HSE06 on r2SCAN geometries run on a-In–Ga–Zn–O with cation ratio In:Ga:Zn = 3:2:1, O atom (bonded to 3 In; 3.71 Å from the defect) at an O vacancy (charge 0; the missing O was bonded to 2 In, 1 Ga and 1 Zn; nearest metals Zn at 1.5 Å, Ga at 1.7 Å, In at 2.2 Å, In at 2.7 Å and In at 3.2 Å) (remark: such values missed their lab check; a learned potential made the glass) finished: ¹⁷O quadrupole coupling constant (C_Q) = 5.32 MHz
r2SCAN run on a-In-Ga-O (cation ratio In:Ga = 1:5), O atom (bonded to 1 In and 2 Ga; 2.86 Å from the defect) at an O vacancy (charge 0; the missing O was bonded to 4 Ga; nearest metals Ga at 1.5 Å, Ga at 2.0 Å, Ga at 2.3 Å, Ga at 2.4 Å and Ga at 3.3 Å) (remark: such values missed their lab check; a learned potential made the glass) finished: ¹⁷O quadrupole coupling constant (C_Q) = 6.07 MHz, EFG tensor asymmetry = 0.31